First-principles data

formula	symmetry	case	functional	remark	result
rock-salt lead monoselenide	-	Al at the Pb position (AlPb)	DD-RSH-CAM	this method missed its lab check	maximum stable charge state, q_max 1 e; lower limit of the stable charge states 0.00 e
CuAu-ordered GaAlAs2	P-4m2	interstitial Fe, an ordered alloy	r2SCAN with HSE06 band edges	a lower state may be missing; a charge may not be stable	maximum stable charge state, q_max 2 e
rhombohedral dibismuth triselenide	-	Ti at the Bi position (TiBi)	DD-RSH-CAM	a further charge may be stable; this method missed its lab check	maximum stable charge state, q_max 1 e; lower limit of the stable charge states 0.00 e
cubic ordered ZnSe0.25S0.75	P-43m	H at the S position (HS), an ordered alloy	r2SCAN with HSE06 band edges	this method missed its lab check	maximum stable charge state, q_max 1 e; lower limit of the stable charge states -1 e